Calculated properties

Compound, Space group, Method, Result
CrNbOF5, P1, HSE06, computed minimum vertical gap between the valence and conduction bands 1.97 eV
Li2MnO2, P42/nmc, r2SCAN, computed minimum vertical gap between the valence and conduction bands 2.60 eV
monoclinic BaBeGe2S6, C2, r2SCANh, computed minimum vertical gap between the valence and conduction bands 3.15 eV; density 3.53 g/cm3; energy above the convex hull of competing phases 89 meV/atom
Li2CaHfF8, I-4, PBE, computed minimum vertical gap between the valence and conduction bands 7.04 eV
tetragonal Li4SeO5, I4, HSE06, computed minimum vertical gap between the valence and conduction bands 4.80 eV
orthorhombic Rb3Mg2HgBi3, Cmme, HSE06, computed minimum vertical gap between the valence and conduction bands 0.79 eV
Ca3Bi6Te2Cl8, R-3m, HSE06, computed minimum vertical gap between the valence and conduction bands 1.82 eV
Ca2LaPTe2, P-3m1, HSE06, computed minimum vertical gap between the valence and conduction bands 2.24 eV
cubic aluminium niobate, F-43m, r2SCAN, computed minimum vertical gap between the valence and conduction bands 5.68 eV
tetragonal CsKTe, P4/nmm, PBE, computed minimum vertical gap between the valence and conduction bands 1.94 eV
LuHfNbO6, Pc, HSE06, computed minimum vertical gap between the valence and conduction bands 5.09 eV; density 8.55 g/cm3
Fe2SbSe4Br, I4/m, r2SCAN+rVV10, computed minimum vertical gap between the valence and conduction bands 0.36 eV
orthorhombic iron oxyfluoride, Pmn2_1, HSE06, computed minimum vertical gap between the valence and conduction bands 4.00 eV
orthorhombic BeAl2S4, Pnma, r2SCANh, computed minimum vertical gap between the valence and conduction bands 3.76 eV; density 2.75 g/cm3
hexagonal KMn2H5, P-62m, r2SCAN, computed minimum vertical gap between the valence and conduction bands 0.94 eV
tetragonal LiMgBN2, I-4m2, HSE06, computed minimum vertical gap between the valence and conduction bands 4.69 eV